Within DFT-r2SCAN, the 193Ir Mössbauer spectrum of TaNb2Ir (space group P42/mmc) is found to have a quadrupole splitting (Ir) of -0.65 mm/s, a field gradient Vzz (Ir) of -4.04 ×10²¹ V/m² and a field gradient's asymmetry (Ir) of 0.52. Recoil-free γ-ray resonance absorption by iridium-193 in V2IrPd5 (space group Amm2, No. 38) was studied in DFT-r2SCAN, where its quadrupole splitting (Ir) equals 1.25 mm/s, its field gradient Vzz (Ir) equals 7.96 ×10²¹ V/m² and its field gradient's asymmetry (Ir) equals 0.30. Within DFT-r2SCAN, Ca2NiN2 (space group I4/mmm, No. 139) is found to have a mean field temperature of 104 K, a magnon bandwidth of 39 meV and a fastest magnon speed of 13 km/s. Within DFT-r2SCAN, K3FeSe3 (space group P21/c, No. 14) is found to have a Neel temperature of 29 K. Within HSE06 + SOC, n-type carriers in AuSb2S2 (space group P21/m, No. 11) is found to have a Seebeck coefficient at 600 K (doping 1e+18 per cm³) of 4 μV/K, a Seebeck coefficient at 600 K (doping 1e+19 per cm³) of 4 μV/K and a Seebeck coefficient at 600 K (doping 1e+20 per cm³) of 4 μV/K. Fm-3m MgO(100) on Pa-3 PtAs2(100) was studied in r2SCAN+rVV10 with HSE06 band edges, where its valence offset (film less substrate) equals -1.15 eV and its conduction offset (film less substrate) equals 4.91 eV. Within r2SCAN with HSE06 band edges, the H interstitial (H_i) in Ba3MgTa2O9 (space group P-3m1, No. 164) (growth conditions giving the lowest defect formation energy) is found to have a formation energy with Fermi level in mid gap of 0.74 eV. Recoil-free γ-ray resonance absorption by gold-197 in Sr2Mg3Au6 (space group R-3c, No. 167) was studied in DFT-r2SCAN, where its quadrupole splitting (Au) equals 1.40 mm/s, its field gradient Vzz (Au) equals 12.8 ×10²¹ V/m² and its field gradient's asymmetry (Au) equals 0.46. Rh3Ir (space group P4/mmm) was studied in DFT-r2SCAN, where its field gradient Vzz (Ir) equals 0.81 ×10²¹ V/m², its field gradient's asymmetry (Ir) equals 0.00, its quadrupole coupling size (Ir) equals 15.9 MHz and its highest NQR line (Ir) equals 7.96 MHz. amorphous Fe63Zr12B25 (at.%) was studied in DFT-r2SCAN (remark: a learned potential made the glass; the density missed its lab check), where its mean coordination by solid-angle shells equals 11.900 and its mean bond length by solid-angle shells equals 2.53 Å. Ca4PtAu2 (space group R-3m, No. 166) was studied in DFT-r2SCAN, where its field gradient Vzz (Pt) equals -3.47 ×10²¹ V/m², its field gradient's asymmetry (Pt) equals 0.00, its field gradient Vzz (Au) equals -8.48 ×10²¹ V/m², its field gradient's asymmetry (Au) equals 0.00, its quadrupole coupling size (Au) equals 112 MHz and its highest NQR line (Au) equals 56.1 MHz. SrMg3(CO3)4 (space group R32, No. 155) (calculated at 300 K) was studied in DFT-r2SCAN, where its lattice thermal conductivity equals 4.0 W/(m K), its isotopically pure lattice thermal conductivity equals 4.0 W/(m K), its lattice thermal conductivity in 100 nm grains equals 3.5 W/(m K), its lattice thermal diffusivity equals 1.6 mm²/s and its heat capacity weighted anharmonic linewidth percent of frequency equals 1.7. Within DD-RSH-CAM, Cl replacing O (Cl_O) in BaTiO3 (space group Amm2, No. 38) (crystallographic site 4e, x/a = 0.5, y/b = 0.24, z/c = 0.27) (remark: further charges may be stable; By its imaginary polar vibration the perfect crystal would distort at 0 K, and these numbers are for the undistorted form) is found to have a classical barrier to nonradiative capture (hole capture at charge 0) of 1.31 eV and an emission peak if radiative (hole capture at charge 0) of 2.56 eV. SrIrAs (space group I41md, No. 109) was studied in DFT-r2SCAN, where its field gradient Vzz (Ir) equals 19.2 ×10²¹ V/m² and its field gradient's asymmetry (Ir) equals 0.92. Na4InNp3N8 (space group C2/m, No. 12) was studied in DFT-r2SCAN, where its energy above hull equals 50 meV/atom. Within r2SCAN with HSE06 band edges, W on Sb's site in K3Cd2SbO6 (space group C2/m) (in the growth that favours it most) (remark: further charges may be stable) is found to have a formation energy with Fermi level in mid gap of 0.28 eV. PtGa2Al8 (space group C2/m) was studied in DFT-r2SCAN, where its field gradient Vzz (Pt) equals 5.18 ×10²¹ V/m² and its field gradient's asymmetry (Pt) equals 0.19. MnPd6Cu (space group Fm-3m, No. 225) was studied in r2SCAN + SOC, where its orbital moments (spins along [1 1 −1], Mn) equals 0.016 μB, its orbital moments (spins along [1 1 −1], Pd) equals 0.003 μB and its orbital moments (spins along [1 −1 0], Mn) equals 0.017 μB. the KCl(001) (rock salt type)/NiAl(110) interface was studied in r2SCAN+rVV10, where its spacing equals 3.41 Å. VNi4Pd3 (space group I4/mmm, No. 139) was studied in r2SCAN + SOC, where its orbital moments (spins along c, Ni) equals 0.023 μB and its orbital moments (spins along a, Ni) equals 0.023 μB. Within DFT-r2SCAN, recoil-free γ-ray resonance absorption by osmium-189 in La3Os (space group Pnma, No. 62) is found to have a quadrupole coupling (Os) of 20.08 mm/s, a field gradient Vzz (Os) of 28.2 ×10²¹ V/m² and a field gradient's asymmetry (Os) of 0.23. Within r2SCAN with hybrid band edges, the Ti0.8Si0.2O1.71N0.19/4H-SiC heterojunction (remark: a learned potential made the glass; this method failed a lab check: barrier for electrons) is found to have an electron barrier of -0.123 eV. K3Tm2BiTe6 (space group C2/m, No. 12) was studied in DFT-HSE06 (remark: 4f levels left out), where its computed band gap with spin-orbit coupling equals 1.93 eV and its computed least direct gap with spin-orbit coupling equals 1.94 eV. VCo5Ga4 (space group P4/mmm, No. 123) was studied in r2SCAN + SOC, where its magnetic anisotropy constant equals 0.069 MJ/m³ and its magnetic anisotropy energy equals 0.010 meV per magnetic atom.